NiSe$_2$ (space group P-3m1), freestanding sheet, 3 ML by r2SCAN+D3(BJ) -> mean distance to the nearest neighbour 2.375 Å, height between the outermost atoms 12.45 Å, mean spacing of the layers 4.985 Å